Simulation summary

Calculations on the reaction O-Hf(NEt2)3* + H2O → O-Hf(NEt2)2(OH)* + HNEt2 (co-reactant's ligand exchange; following O-H* + Hf(NEt2)4 → O-Hf(NEt2)3* + HNEt2; the grafted Hf is bonded to one O and one OH of the surface) on α-cristobalite SiO$_{2}$(101) terminated by 4.9 non-geminal single silanol groups per nm² (1.63 nm² cell) with RPBE//r2SCAN+rVV10 (remark: r2SCAN+rVV10 missed its lab check on barriers; a barrierless path may exist; a lower path may exist) yield a barrier height referenced to the adsorbed state of 0.38 eV, a transition state energy with respect to the isolated reactants of 0.00 eV, an E$_{b}$,rev referenced to the adsorbed products of 0.48 eV and an E$_{a}$,overall incl. desorption (largest energy increase from any state to a later one) of 0.38 eV.
With rev-vdW-DF2//r2SCAN+rVV10, we obtain for the reaction SiH3Cl(g) → SiH2Cl* + H* (dissociative adsorption) at the two atoms of one dimer (bare Si and bare Si) on otherwise Cl-passivated Si(001)-(2 × 1) surface (2.36 nm² cell) (remark: r2SCAN+rVV10 missed its lab check on barriers) an E$_{act}$ (adsorbed reactants → TS) of 0.20 eV, an E$_{TS}$ relative to the separated reactants of -0.45 eV and a reverse barrier of 1.82 eV.